Calculated properties

Within DFT (PBEsol), a neutral Ti-site vacancy (V(Ti)) (site 2 of 3) in ordered Zr1.5Ti1.5TaSi4 (Pm) (calculated in a cell of 32 atoms) is found to have a density of states N(E) averaged over approximately EF ± 0.4 eV of 0.429 states/eV per atom. Within BEEF-vdW, Co8Ge (I4/mmm) is found to have a density of states N(E) averaged over approximately EF ± 0.4 eV of 1.100 states/eV per atom, an electron spin polarization in an energy window around EF of -61.76 % and a maximum site-projected spin moment of 1.536 μ_B. Within DFT (PBEsol), MgRh2Al (P4/mmm) is found to have a density of states N(E) averaged over approximately EF ± 0.4 eV of 0.321 states/eV per atom. An Au atom occupying a Cu lattice site (Au(Cu)) in PtCuZn3 (C2/c) (substituted fraction x = 1/6) was studied in DFT (PBEsol), where its density of states N(E) averaged over approximately EF ± 0.4 eV equals 0.287 states/eV per atom. Within r2SCAN+SOC, an O atom occupying a N lattice site (O(N)) (site 2 of 4) in HfZr6N7 (I4/mmm) (with 14.3% oxygen) is found to have a density of states N(E) averaged over approximately EF ± 0.4 eV of 0.339 states/eV per atom. A N atom occupying an O lattice site (N(O)) in Y2BiO2 (I4/mmm) (substituted fraction x = 1/10) was studied in r2SCAN+D3(BJ)-ATM (remark: doubtful), where its density of states N(E) averaged over approximately EF ± 0.4 eV equals 0.135 states/eV per atom. A neutral native B interstitial (B(i)) in Mo4MnB2Si (Fmmm) (calculated in a cell of 32 atoms) was studied in HSE06 hybrid DFT (remark: not the ground state), where its density of states N(E) averaged over approximately EF ± 0.4 eV equals 0.379 states/eV per atom, its electron spin polarization in an energy window around EF equals 14.98 %, its total spin magnetic moment of the cell equals 11.86 μ_B and its maximum site-projected spin moment equals 3.332 μ_B. A Cd atom occupying an Au lattice site (Cd(Au)) (5-fold site) in Ba2Au3CuAs4 (C222) (substituted fraction x = 1/9) was studied in r2SCAN meta-GGA, where its density of states N(E) averaged over approximately EF ± 0.4 eV equals 0.344 states/eV per atom. Within EV93, MgLa9Sn2 (P4/mmm) is found to have a density of states N(E) averaged over approximately EF ± 0.4 eV of 1.329 states/eV per atom. Ge substituting for In (next to 3 Cu and 7 Ni) in Ni5Cu3In4 (P2/m) (1 in 8) was studied in DFT (PBEsol), where its density of states N(E) averaged over approximately EF ± 0.4 eV equals 0.505 states/eV per atom. NiPt3Cu12 (Im-3m) was studied in r2SCAN meta-GGA, where its density of states N(E) averaged over approximately EF ± 0.4 eV equals 0.516 states/eV per atom and its formation energy referenced to the Pm-3m phases of PtCu3 and NiCu3 equals 6.104 meV per atom. Within r2SCAN+D3(BJ)+SOC, Sn substituting for W (site 2 of 3) in TaW3N4 (Pmm2) (1 in 12) is found to have a density of states N(E) averaged over approximately EF ± 0.4 eV of 0.334 states/eV per atom.